Relaxed structures from a DFT study of Si on C's site at the Si core of the basal 90° Shockley partial in SiC (P63mc)

They can include metastable forms and reference structures, such as a clean host or a free molecule. Learned potentials proposed many of the starting structures, and made any amorphous part.

The defect in the dipole's cell (C447Si449, charge +2), relaxed in r2SCAN:
896
Lattice="19.5304 -20.1947 -1.4829 17.7455 20.1947 1.5496 0 0 12.3107" pbc="T T T"
C 7.01 -2.976 -0.083
Si 5.331 -2.252 -0.099
C 19.103 -17.97 -0.01
Si 20.904 -17.347 -0.019
C 20.984 -15.453 0
C 15.693 -15.42 0.01
Si 17.47 -14.797 0.008
Si 22.778 -14.832 0.002
C 17.501 -12.905 0.022
C 22.815 -12.927 0.024
Si 15.742 -12.267 0.025
Si 21.043 -12.291 0.024
Si 26.39 -12.328 0.044
C 10.431 -10.403 0.029
C 15.738 -10.391 0.037
C 21.052 -10.396 0.038
C 26.4 -10.411 0.048
Si 13.967 -9.768 0.039
Si 19.274 -9.761 0.041
Si 24.62 -9.765 0.044
C 8.649 -7.944 0.006
Si 10.421 -7.348 0.039
C 31.817 -5.329 0.04
Si 6.934 -4.848 -0.032
Si 28.235 -4.674 0.047
C 28.276 -2.756 0.036
C 33.738 -2.818 0.019
Si 31.979 -2.165 0.02
C 13.943 -7.893 0.052
C 19.252 -7.864 0.055
C 24.617 -7.847 0.052
C 29.977 -7.845 0.052
Si 15.698 -7.254 0.058
Si 21.023 -7.238 0.055
Si 26.403 -7.21 0.054
C 10.413 -5.502 0.061
C 15.647 -5.372 0.077
C 20.973 -5.342 0.068
C 26.398 -5.282 0.059
Si 12.14 -4.814 0.081
Si 17.394 -4.727 0.077
Si 22.742 -4.708 0.068
C 12.084 -2.93 0.126
C 17.28 -2.834 0.093
C 22.636 -2.805 0.079
Si 26.381 -2.367 0.062
Si 15.481 -2.217 0.11
Si 20.8 -2.193 0.083
C 15.257 -0.333 0.136
C 20.595 -0.304 0.094
Si 26.4 -0.177 0.101
Si 18.772 0.325 0.099
Si 24.039 0.471 0.085
Si 10.32 -2.405 0.154
Si 13.427 0.279 0.188
C 9.896 -0.573 0.45
C 8.308 -0.558 1.101
Si 7.889 -2.389 1.442
C 2.923 -0.318 1.427
Si 4.756 0.292 1.374
C 4.936 2.181 1.437
Si 6.778 2.763 1.44
Si 18.25 -17.33 1.531
C 23.656 -15.476 1.536
C 18.329 -15.44 1.544
Si 20.114 -14.813 1.543
Si 7.767 -7.342 1.538
C 7.779 -5.489 1.522
C 4.433 -2.873 1.453
Si 2.709 -2.213 1.461
C 34.884 -0.293 1.54
C 29.654 -0.21 1.494
Si 36.687 0.333 1.532
Si 31.451 0.388 1.526
C 31.591 2.279 1.549
Si 33.373 2.89 1.548
C 6.82 4.671 1.495
C 12.21 9.77 1.55
Si 10.433 10.419 1.543
C 15.799 12.309 1.534
C 21.099 12.288 1.535
Si 17.584 12.932 1.531
Si 22.871 12.894 1.536
Si 12.245 12.959 1.534
C 17.642 14.825 1.514
C 22.907 14.768 1.514
Si 14.104 15.476 1.517
Si 19.434 15.454 1.507
C 19.55 17.35 1.479
Si 17.807 17.995 1.486
Si 14.848 -14.758 1.552
C 25.488 -12.954 1.576
C 14.863 -12.882 1.563
C 20.152 -12.915 1.56
Si 13.099 -12.256 1.565
Si 18.387 -12.281 1.563
Si 23.713 -12.305 1.567
C 13.091 -10.395 1.575
C 18.39 -10.393 1.577
C 23.725 -10.398 1.58
Si 11.316 -9.794 1.571
Si 16.616 -9.76 1.579
Si 21.943 -9.764 1.58
Si 27.293 -9.768 1.59
C 11.304 -7.937 1.578
C 16.59 -7.872 1.594
C 21.928 -7.858 1.592
C 27.3 -7.84 1.593
Si 13.056 -7.29 1.593
Si 18.354 -7.243 1.596
Si 23.707 -7.23 1.593
Si 29.09 -7.21 1.599
C 13.021 -5.419 1.616
C 18.298 -5.354 1.611
C 23.669 -5.328 1.602
C 29.112 -5.284 1.6
Si 9.542 -4.912 1.601
Si 14.753 -4.749 1.621
Si 20.056 -4.718 1.609
Si 25.449 -4.693 1.615
Si 30.938 -4.685 1.583
C 14.653 -2.857 1.648
C 19.941 -2.822 1.619
C 25.382 -2.786 1.62
C 31.017 -2.776 1.571
Si 18.127 -2.202 1.63
Si 23.52 -2.168 1.604
Si 34.674 -2.189 1.555
Si 29.237 -2.101 1.563
C 17.926 -0.316 1.638
C 23.288 -0.272 1.623
Si 21.437 0.346 1.623
C 10.511 2.084 1.645
C 15.942 2.202 1.634
C 21.261 2.234 1.611
Si 12.304 2.767 1.64
Si 17.701 2.84 1.618
Si 22.984 2.906 1.616
Si 28.188 3.069 1.586
C 12.239 4.669 1.598
C 17.618 4.728 1.595
C 22.925 4.778 1.592
C 28.189 4.899 1.568
Si 8.627 5.279 1.559
Si 14.021 5.329 1.594
Si 19.378 5.371 1.589
Si 24.666 5.448 1.582
Si 29.961 5.476 1.568
C 8.637 7.21 1.553
C 13.995 7.236 1.573
C 19.342 7.261 1.573
C 24.647 7.311 1.572
C 29.959 7.337 1.574
Si 12.206 7.856 1.566
Si 17.558 7.882 1.571
Si 22.869 7.906 1.571
Si 28.185 7.941 1.574
C 17.551 9.772 1.554
C 22.857 9.774 1.559
Si 15.777 10.406 1.55
Si 21.088 10.404 1.553
Si 26.398 10.392 1.566
C 9.557 -3.084 1.665
Si 12.867 -2.258 1.673
Si 16.106 0.31 1.662
C 26.452 2.439 1.659
C 12.578 -0.376 1.754
Si 10.704 0.186 1.888
Si 26.806 0.679 2.129
Si 7.49 0.206 2.749
C 5.616 -0.36 2.883
Si 6.934 -4.847 3.046
C 7.01 -2.976 2.994
Si 5.331 -2.252 2.979
Si 2.069 0.321 2.979
Si 28.93 0.594 3
C 7.685 2.103 2.969
C 2.238 2.211 2.998
Si 4.055 2.823 2.985
Si 5.931 5.325 3.036
Si 22.069 15.426 3.044
C 16.894 17.361 3.033
C 19.098 -17.97 3.069
Si 20.901 -17.347 3.059
C 20.982 -15.454 3.078
C 15.693 -15.418 3.088
Si 17.469 -14.796 3.087
Si 22.777 -14.832 3.079
C 17.502 -12.905 3.1
C 22.814 -12.927 3.101
Si 15.743 -12.266 3.104
Si 21.043 -12.291 3.102
Si 26.389 -12.327 3.122
C 10.43 -10.405 3.107
C 15.739 -10.39 3.116
C 21.052 -10.395 3.116
C 26.4 -10.409 3.126
Si 13.967 -9.769 3.117
Si 19.274 -9.761 3.118
Si 24.62 -9.763 3.122
C 8.649 -7.943 3.083
C 13.943 -7.894 3.13
C 19.252 -7.863 3.132
C 24.617 -7.844 3.131
C 29.979 -7.847 3.137
Si 10.421 -7.348 3.116
Si 15.698 -7.254 3.136
Si 21.024 -7.237 3.133
Si 26.403 -7.206 3.134
C 10.413 -5.502 3.139
C 20.973 -5.341 3.144
C 26.391 -5.283 3.142
C 31.818 -5.328 3.124
Si 22.741 -4.703 3.14
Si 28.186 -4.61 3.121
C 22.637 -2.799 3.141
C 33.738 -2.816 3.099
C 28.178 -2.615 3.105
Si 31.979 -2.161 3.1
C 32.248 -0.267 3.069
Si 34.046 0.35 3.076
C 34.207 2.241 3.085
C 29.056 2.443 3.1
Si 9.545 2.689 3.137
Si 20.354 2.858 3.148
Si 30.804 2.979 3.095
C 9.529 4.621 3.116
C 14.938 4.709 3.138
C 20.279 4.742 3.13
C 30.828 4.841 3.101
C 25.543 4.865 3.133
Si 11.321 5.291 3.128
Si 16.709 5.355 3.13
Si 22.027 5.398 3.127
Si 27.302 5.496 3.111
C 11.313 7.214 3.107
C 16.674 7.252 3.112
C 21.998 7.277 3.113
C 27.297 7.345 3.112
Si 9.532 7.853 3.093
Si 14.886 7.87 3.109
Si 20.218 7.892 3.109
Si 25.52 7.929 3.112
C 9.54 9.775 3.083
C 14.884 9.77 3.092
C 20.208 9.772 3.095
C 25.511 9.783 3.105
Si 13.107 10.407 3.088
Si 18.437 10.407 3.091
Si 23.737 10.397 3.096
C 13.128 12.321 3.076
C 18.456 12.302 3.074
C 23.739 12.266 3.079
Si 14.921 12.939 3.072
Si 20.233 12.923 3.071
C 14.976 14.837 3.059
C 20.287 14.81 3.05
Si 16.78 15.463 3.052
C 15.647 -5.372 3.155
Si 12.14 -4.813 3.159
Si 17.394 -4.727 3.153
C 12.085 -2.93 3.203
C 17.281 -2.834 3.168
Si 10.32 -2.405 3.231
Si 15.482 -2.217 3.186
Si 20.799 -2.191 3.153
Si 26.239 -2.103 3.165
C 15.257 -0.333 3.211
C 20.59 -0.304 3.156
Si 18.77 0.326 3.169
Si 24.047 0.381 3.201
C 13.247 2.17 3.19
C 18.61 2.217 3.158
C 23.871 2.273 3.153
Si 15.019 2.818 3.169
Si 25.555 3.022 3.164
C 25.823 -0.243 3.342
Si 13.427 0.279 3.264
C 9.897 -0.573 3.528
C 8.309 -0.558 4.179
C 4.434 -2.873 4.531
Si 7.889 -2.389 4.52
Si 2.711 -2.213 4.539
C 2.926 -0.318 4.506
C 29.646 -0.198 4.533
Si 4.757 0.292 4.452
C 4.936 2.181 4.515
Si 6.778 2.763 4.518
Si 18.246 -17.331 4.611
C 23.656 -15.476 4.614
C 18.327 -15.441 4.623
Si 14.839 -14.766 4.627
Si 20.112 -14.813 4.621
C 14.859 -12.887 4.64
C 20.151 -12.915 4.638
Si 13.096 -12.26 4.642
Si 18.386 -12.281 4.641
Si 23.713 -12.304 4.645
Si 11.316 -9.795 4.648
Si 7.767 -7.342 4.616
C 7.779 -5.489 4.599
C 30.993 -2.766 4.64
Si 34.663 -2.187 4.636
Si 29.21 -2.068 4.623
C 34.856 -0.29 4.628
Si 36.675 0.335 4.615
Si 31.426 0.394 4.593
C 31.599 2.282 4.625
Si 33.373 2.891 4.627
Si 28.179 3.054 4.632
C 6.82 4.671 4.573
C 28.182 4.889 4.64
Si 8.627 5.279 4.637
Si 29.957 5.472 4.64
C 8.637 7.211 4.631
Si 12.206 7.856 4.644
Si 17.558 7.882 4.648
C 12.21 9.77 4.629
C 17.551 9.773 4.632
C 22.856 9.776 4.637
Si 10.434 10.419 4.623
Si 15.777 10.406 4.629
Si 21.087 10.405 4.631
Si 26.399 10.393 4.643
C 15.799 12.309 4.614
C 21.099 12.289 4.613
Si 17.584 12.933 4.61
Si 22.871 12.894 4.613
Si 12.246 12.96 4.615
C 17.642 14.826 4.594
C 22.907 14.768 4.592
Si 14.104 15.478 4.598
Si 19.434 15.454 4.586
C 19.55 17.351 4.559
Si 17.807 17.995 4.568
C 17.997 19.892 4.554
C 25.488 -12.954 4.654
C 13.09 -10.398 4.653
C 18.39 -10.393 4.655
C 23.725 -10.398 4.657
Si 16.617 -9.759 4.657
Si 21.942 -9.762 4.657
Si 27.293 -9.766 4.668
C 11.304 -7.937 4.656
C 16.59 -7.871 4.672
C 21.928 -7.857 4.669
C 27.299 -7.837 4.671
Si 13.056 -7.29 4.67
Si 18.354 -7.242 4.673
Si 23.706 -7.225 4.67
Si 29.083 -7.193 4.669
C 13.021 -5.419 4.693
C 18.298 -5.354 4.688
C 23.665 -5.321 4.678
C 29.094 -5.25 4.662
Si 9.542 -4.912 4.679
Si 14.754 -4.748 4.698
Si 20.055 -4.717 4.685
Si 25.443 -4.675 4.679
Si 30.926 -4.672 4.656
C 9.558 -3.084 4.742
C 14.655 -2.857 4.725
C 19.941 -2.821 4.693
C 25.348 -2.772 4.688
Si 18.126 -2.201 4.705
Si 23.481 -2.172 4.69
C 17.922 -0.315 4.711
C 23.193 -0.285 4.706
Si 16.105 0.31 4.737
Si 21.395 0.341 4.704
C 10.511 2.084 4.723
C 15.94 2.202 4.711
C 21.247 2.233 4.691
C 26.437 2.402 4.679
Si 12.305 2.767 4.718
Si 17.698 2.84 4.695
Si 22.975 2.892 4.683
C 12.239 4.669 4.676
C 17.616 4.727 4.672
C 22.921 4.771 4.669
Si 14.021 5.329 4.672
Si 19.376 5.371 4.666
Si 24.656 5.456 4.666
C 13.995 7.236 4.651
C 19.341 7.262 4.65
C 24.643 7.316 4.656
C 29.957 7.334 4.651
Si 22.866 7.909 4.65
Si 28.183 7.938 4.652
Si 12.868 -2.257 4.751
C 12.58 -0.376 4.832
Si 26.614 0.552 4.88
Si 10.705 0.186 4.966
Si 7.491 0.206 5.827
C 5.617 -0.36 5.961
Si 28.777 0.572 5.961
C 7.685 2.103 6.047
C 19.096 -17.97 6.147
Si 20.9 -17.347 6.137
Si 6.934 -4.848 6.124
C 7.01 -2.976 6.072
Si 5.332 -2.252 6.057
Si 2.069 0.321 6.055
C 2.236 2.211 6.075
Si 4.055 2.823 6.063
Si 5.93 5.325 6.113
Si 20.233 12.923 6.149
C 14.974 14.841 6.14
C 20.287 14.811 6.129
Si 22.069 15.426 6.122
Si 16.778 15.465 6.131
C 16.887 17.365 6.113
C 20.982 -15.454 6.156
C 15.687 -15.42 6.165
Si 17.466 -14.798 6.163
Si 22.777 -14.832 6.157
C 17.5 -12.906 6.177
C 22.814 -12.927 6.179
Si 15.741 -12.267 6.18
Si 21.043 -12.291 6.179
Si 26.389 -12.327 6.199
C 10.431 -10.406 6.184
C 15.738 -10.391 6.193
C 21.052 -10.395 6.193
C 26.399 -10.409 6.202
Si 13.967 -9.77 6.193
Si 19.274 -9.761 6.196
Si 24.619 -9.762 6.199
C 8.649 -7.944 6.161
C 13.943 -7.894 6.207
C 19.251 -7.864 6.21
C 24.615 -7.842 6.207
C 29.975 -7.835 6.208
Si 10.422 -7.348 6.194
Si 15.699 -7.254 6.213
Si 21.022 -7.237 6.21
Si 26.4 -7.203 6.208
C 10.413 -5.502 6.216
C 15.648 -5.371 6.233
C 20.969 -5.342 6.222
C 26.382 -5.277 6.212
C 31.807 -5.316 6.2
Si 12.14 -4.813 6.236
Si 17.394 -4.726 6.231
Si 22.735 -4.706 6.22
Si 28.174 -4.602 6.194
C 17.284 -2.832 6.247
C 22.618 -2.806 6.229
C 33.715 -2.805 6.177
C 28.149 -2.613 6.175
Si 20.785 -2.19 6.235
Si 31.944 -2.153 6.179
Si 26.207 -2.13 6.225
C 20.556 -0.304 6.239
C 32.171 -0.256 6.17
Si 18.755 0.325 6.249
Si 34.012 0.356 6.168
C 18.602 2.217 6.236
C 34.199 2.242 6.167
C 23.865 2.267 6.226
C 29.012 2.403 6.152
Si 9.545 2.688 6.215
Si 15.019 2.818 6.248
Si 20.346 2.859 6.225
Si 25.565 2.989 6.195
Si 30.775 2.96 6.157
C 9.529 4.621 6.194
C 14.938 4.709 6.216
C 20.274 4.742 6.208
C 25.548 4.838 6.205
C 30.813 4.826 6.175
Si 11.321 5.291 6.206
Si 16.709 5.355 6.209
Si 22.021 5.396 6.202
Si 27.305 5.481 6.186
C 11.313 7.214 6.185
C 16.673 7.252 6.19
C 21.995 7.276 6.189
C 27.296 7.335 6.19
Si 9.532 7.853 6.171
Si 14.885 7.87 6.187
Si 20.216 7.891 6.187
Si 25.521 7.932 6.189
C 9.539 9.776 6.161
C 14.884 9.77 6.171
C 20.207 9.772 6.172
C 25.513 9.785 6.183
Si 13.107 10.409 6.167
Si 18.437 10.407 6.168
Si 23.737 10.397 6.174
C 13.128 12.324 6.156
C 18.457 12.302 6.152
C 23.74 12.266 6.157
Si 14.921 12.942 6.152
C 12.085 -2.93 6.281
Si 10.32 -2.405 6.309
Si 15.483 -2.217 6.265
C 15.259 -0.332 6.29
C 25.757 -0.262 6.286
Si 13.428 0.279 6.343
Si 23.959 0.374 6.251
C 13.248 2.17 6.268
C 9.897 -0.573 6.605
C 8.309 -0.558 7.256
Si 4.757 0.291 7.529
C 4.434 -2.873 7.608
Si 7.89 -2.389 7.597
Si 2.711 -2.213 7.616
C 2.926 -0.318 7.582
C 4.936 2.181 7.592
Si 6.778 2.763 7.596
C 6.82 4.671 7.65
C 19.549 17.351 7.636
Si 17.806 17.996 7.645
C 17.996 19.892 7.63
Si 18.243 -17.331 7.687
C 23.656 -15.476 7.691
C 18.325 -15.441 7.7
Si 14.844 -14.761 7.707
Si 20.111 -14.814 7.698
C 25.488 -12.954 7.731
C 14.861 -12.884 7.718
C 20.15 -12.916 7.715
Si 13.097 -12.259 7.719
Si 18.385 -12.281 7.719
Si 23.713 -12.305 7.722
C 13.09 -10.398 7.728
C 18.389 -10.393 7.732
C 23.725 -10.398 7.734
Si 11.316 -9.795 7.725
Si 16.616 -9.76 7.735
Si 21.942 -9.763 7.735
Si 27.293 -9.767 7.743
C 11.304 -7.938 7.733
C 16.59 -7.872 7.75
C 21.927 -7.858 7.747
C 27.298 -7.837 7.744
Si 7.767 -7.342 7.694
Si 13.056 -7.29 7.748
Si 23.704 -7.227 7.748
Si 29.08 -7.192 7.744
C 7.779 -5.489 7.677
C 29.086 -5.246 7.737
Si 30.911 -4.66 7.732
C 30.953 -2.736 7.718
Si 34.66 -2.186 7.709
Si 29.137 -2.067 7.716
C 34.855 -0.29 7.697
C 29.335 -0.159 7.659
Si 36.674 0.335 7.688
Si 31.334 0.428 7.686
C 31.57 2.292 7.704
C 26.45 2.352 7.746
Si 33.361 2.891 7.703
Si 28.201 3.016 7.71
C 22.918 4.773 7.741
C 28.178 4.86 7.72
Si 8.627 5.279 7.715
Si 14.021 5.329 7.75
Si 19.375 5.371 7.745
Si 24.653 5.458 7.73
Si 29.955 5.461 7.719
C 8.636 7.21 7.708
C 13.994 7.237 7.729
C 19.34 7.262 7.729
C 24.642 7.317 7.726
C 29.954 7.326 7.729
Si 12.205 7.857 7.722
Si 17.558 7.882 7.726
Si 22.865 7.91 7.725
Si 28.183 7.937 7.728
C 12.208 9.772 7.706
C 17.551 9.772 7.71
C 22.856 9.776 7.714
Si 10.432 10.424 7.698
Si 15.777 10.406 7.707
Si 21.087 10.405 7.708
Si 26.399 10.392 7.721
C 15.801 12.309 7.692
C 21.099 12.288 7.691
Si 17.585 12.933 7.688
Si 22.871 12.894 7.691
Si 12.242 12.967 7.691
C 17.643 14.826 7.671
C 22.908 14.768 7.669
Si 14.095 15.485 7.674
Si 19.434 15.454 7.663
Si 18.353 -7.242 7.751
C 13.021 -5.419 7.771
C 18.298 -5.354 7.767
C 23.662 -5.324 7.758
Si 9.543 -4.912 7.756
Si 14.754 -4.748 7.776
Si 20.055 -4.717 7.765
Si 25.44 -4.682 7.752
C 9.558 -3.084 7.82
C 14.655 -2.856 7.803
C 19.94 -2.82 7.779
C 25.341 -2.778 7.762
Si 12.869 -2.257 7.829
Si 18.126 -2.2 7.788
Si 23.469 -2.172 7.77
C 17.922 -0.314 7.798
C 23.157 -0.284 7.78
Si 16.104 0.31 7.82
Si 21.374 0.34 7.778
Si 26.345 0.542 7.762
C 10.512 2.084 7.801
C 15.939 2.202 7.791
C 21.242 2.234 7.765
Si 12.305 2.767 7.796
Si 17.697 2.84 7.775
Si 22.968 2.897 7.755
C 12.239 4.669 7.753
C 17.616 4.727 7.752
C 12.58 -0.376 7.91
Si 10.705 0.186 8.044
Si 7.491 0.206 8.905
C 5.617 -0.36 9.038
C 7.01 -2.976 9.149
Si 5.332 -2.252 9.134
Si 2.07 0.32 9.13
C 7.685 2.103 9.124
Si 4.055 2.822 9.14
C 19.098 -17.97 9.221
Si 20.901 -17.347 9.212
C 20.982 -15.454 9.232
C 15.689 -15.421 9.244
Si 17.467 -14.798 9.243
Si 22.777 -14.832 9.234
C 8.649 -7.944 9.238
Si 6.934 -4.848 9.201
C 33.718 -2.806 9.248
Si 31.948 -2.156 9.246
C 25.73 -0.27 9.242
C 32.164 -0.257 9.217
Si 34.01 0.356 9.226
C 2.237 2.211 9.151
C 34.191 2.242 9.241
Si 5.93 5.325 9.191
Si 9.532 7.853 9.247
C 9.538 9.775 9.235
C 14.884 9.77 9.248
C 20.208 9.772 9.25
Si 13.107 10.409 9.242
Si 18.437 10.407 9.246
C 13.128 12.324 9.228
C 18.457 12.302 9.229
C 23.74 12.265 9.235
Si 14.921 12.943 9.227
Si 20.234 12.922 9.226
C 14.973 14.843 9.212
C 20.288 14.81 9.206
Si 22.069 15.426 9.2
Si 16.777 15.466 9.206
C 16.884 17.366 9.187
C 17.5 -12.906 9.256
C 22.814 -12.927 9.256
Si 15.741 -12.268 9.259
Si 21.043 -12.291 9.257
Si 26.389 -12.328 9.276
C 10.431 -10.405 9.261
C 15.738 -10.392 9.271
C 21.052 -10.396 9.271
C 26.399 -10.41 9.28
Si 13.966 -9.769 9.271
Si 19.274 -9.761 9.274
Si 24.619 -9.764 9.276
C 13.943 -7.894 9.285
C 19.252 -7.864 9.287
C 24.615 -7.846 9.285
C 29.978 -7.845 9.278
Si 10.421 -7.348 9.271
Si 15.698 -7.254 9.291
Si 21.023 -7.238 9.288
Si 26.401 -7.211 9.284
C 10.413 -5.502 9.294
C 15.647 -5.371 9.31
C 20.971 -5.341 9.301
C 26.385 -5.289 9.285
C 31.81 -5.32 9.265
Si 12.14 -4.813 9.314
Si 17.394 -4.726 9.31
Si 22.739 -4.706 9.303
Si 28.176 -4.616 9.282
C 17.282 -2.833 9.327
C 22.631 -2.801 9.321
C 28.153 -2.62 9.28
Si 15.482 -2.217 9.344
Si 20.793 -2.19 9.321
Si 26.212 -2.137 9.294
C 20.575 -0.303 9.332
Si 18.762 0.325 9.336
Si 23.962 0.38 9.304
Si 28.841 0.606 9.328
C 13.248 2.17 9.346
C 18.607 2.217 9.316
C 23.865 2.274 9.291
C 29.042 2.439 9.259
Si 9.545 2.688 9.292
Si 15.019 2.818 9.326
Si 20.351 2.859 9.304
Si 25.553 3.022 9.274
Si 30.791 2.978 9.253
C 9.529 4.621 9.271
C 14.938 4.709 9.294
C 20.278 4.742 9.287
C 30.822 4.837 9.26
C 25.545 4.858 9.258
Si 11.321 5.291 9.283
Si 16.709 5.355 9.287
Si 22.025 5.399 9.278
Si 27.307 5.485 9.26
C 11.312 7.214 9.262
C 16.673 7.252 9.268
C 21.997 7.278 9.266
C 27.299 7.337 9.265
Si 14.885 7.87 9.265
Si 20.218 7.892 9.265
Si 25.521 7.926 9.265
C 25.513 9.781 9.26
Si 23.738 10.395 9.251
C 12.085 -2.93 9.358
Si 10.32 -2.405 9.387
C 15.258 -0.332 9.37
Si 13.428 0.279 9.421
C 9.897 -0.573 9.683
C 8.309 -0.558 10.334
Si 26.778 0.687 10.383
Si 4.757 0.291 10.606
C 4.434 -2.874 10.685
Si 7.89 -2.389 10.675
Si 2.71 -2.213 10.693
C 2.926 -0.318 10.659
C 4.936 2.181 10.669
Si 6.778 2.763 10.673
C 6.82 4.671 10.728
C 17.642 14.826 10.747
C 22.908 14.768 10.747
Si 14.096 15.483 10.747
Si 19.434 15.454 10.74
C 19.549 17.351 10.712
Si 17.806 17.996 10.72
C 17.998 19.891 10.702
Si 18.251 -17.331 10.765
C 23.656 -15.476 10.769
C 18.329 -15.441 10.777
Si 14.838 -14.771 10.786
Si 20.114 -14.813 10.776
C 25.488 -12.954 10.809
C 14.857 -12.89 10.796
C 20.152 -12.915 10.793
Si 13.098 -12.255 10.798
Si 18.387 -12.281 10.796
Si 23.713 -12.305 10.8
C 13.091 -10.395 10.807
C 18.39 -10.393 10.81
C 23.725 -10.399 10.812
Si 11.316 -9.794 10.803
Si 16.616 -9.759 10.812
Si 21.942 -9.765 10.813
Si 27.293 -9.769 10.822
C 11.304 -7.937 10.811
C 16.59 -7.871 10.827
C 21.927 -7.86 10.825
C 27.299 -7.841 10.823
Si 7.767 -7.342 10.771
Si 13.056 -7.29 10.825
Si 18.354 -7.243 10.829
Si 23.705 -7.233 10.826
Si 29.088 -7.211 10.815
C 7.779 -5.489 10.755
C 13.021 -5.419 10.849
C 18.298 -5.354 10.845
C 23.664 -5.332 10.837
C 29.108 -5.286 10.803
Si 9.542 -4.912 10.834
Si 20.056 -4.718 10.844
Si 25.444 -4.704 10.822
Si 30.934 -4.685 10.807
C 25.368 -2.802 10.835
C 31.006 -2.776 10.792
Si 34.663 -2.188 10.783
Si 29.225 -2.107 10.803
C 34.86 -0.291 10.76
C 29.626 -0.213 10.804
Si 36.677 0.334 10.758
Si 31.426 0.39 10.794
C 21.257 2.235 10.845
C 31.583 2.279 10.792
C 26.443 2.453 10.775
Si 22.979 2.909 10.83
Si 33.366 2.889 10.789
Si 28.185 3.075 10.788
C 12.239 4.669 10.831
C 17.617 4.728 10.829
C 22.925 4.778 10.818
C 28.188 4.901 10.805
Si 8.627 5.279 10.792
Si 14.021 5.329 10.828
Si 19.378 5.371 10.823
Si 24.668 5.444 10.818
Si 29.96 5.476 10.8
C 8.637 7.21 10.786
C 13.994 7.236 10.806
C 19.342 7.261 10.806
C 24.649 7.307 10.807
C 29.959 7.336 10.808
Si 12.206 7.856 10.799
Si 17.558 7.882 10.804
Si 22.87 7.905 10.804
Si 28.184 7.938 10.806
C 12.21 9.77 10.782
C 17.551 9.772 10.788
C 22.858 9.772 10.792
Si 10.433 10.42 10.772
Si 15.777 10.406 10.783
Si 21.088 10.403 10.786
Si 26.399 10.392 10.799
C 15.8 12.31 10.767
C 21.1 12.287 10.768
Si 17.584 12.933 10.765
Si 22.871 12.894 10.769
Si 12.243 12.964 10.762
Si 14.754 -4.748 10.854
C 9.557 -3.084 10.897
C 14.654 -2.857 10.881
C 19.94 -2.822 10.858
Si 12.868 -2.258 10.906
Si 18.126 -2.202 10.866
Si 23.507 -2.175 10.863
C 17.924 -0.316 10.878
C 23.25 -0.277 10.878
Si 16.105 0.31 10.899
Si 21.414 0.345 10.866
C 10.511 2.084 10.878
C 15.941 2.202 10.869
Si 12.304 2.767 10.873
Si 17.7 2.84 10.853
C 12.579 -0.376 10.988
Si 10.705 0.186 11.121
Si 7.49 0.206 11.983
C 5.616 -0.36 12.116
Si 2.069 0.32 12.207
C 7.685 2.103 12.202
C 2.238 2.211 12.228
Si 4.055 2.823 12.217
C 32.259 -0.27 12.309
Si 34.051 0.348 12.312
Si 28.892 0.538 12.318
C 34.209 2.239 12.319
C 28.975 2.383 12.335
Si 30.77 2.949 12.331
C 9.529 4.621 12.349
C 30.807 4.818 12.337
Si 5.931 5.325 12.268
Si 27.307 5.495 12.346
C 11.313 7.213 12.34
C 16.674 7.252 12.345
C 21.998 7.276 12.345
C 27.298 7.345 12.345
Si 9.532 7.853 12.325
Si 14.885 7.87 12.342
Si 20.219 7.891 12.342
Si 25.522 7.93 12.344
C 9.54 9.776 12.313
C 14.884 9.77 12.325
C 20.208 9.772 12.328
C 25.512 9.784 12.338
Si 13.106 10.409 12.319
Si 18.438 10.407 12.323
Si 23.737 10.396 12.329
C 13.127 12.324 12.305
C 18.457 12.302 12.306
C 23.739 12.266 12.312
Si 14.92 12.941 12.303
Si 20.234 12.922 12.303
C 14.973 14.84 12.288
C 20.287 14.81 12.283
Si 22.069 15.426 12.277
Si 16.777 15.465 12.283
C 16.887 17.364 12.263
C 13.248 2.17 12.424
C 18.613 2.217 12.393
C 23.868 2.316 12.377
Si 9.545 2.689 12.37
Si 15.019 2.818 12.404
Si 20.358 2.859 12.383
Si 25.595 2.968 12.376
C 14.938 4.709 12.371
C 20.281 4.742 12.364
C 25.563 4.829 12.357
Si 11.321 5.291 12.361
Si 16.709 5.355 12.364
Si 22.029 5.396 12.36
C 17.997 19.891 13.778
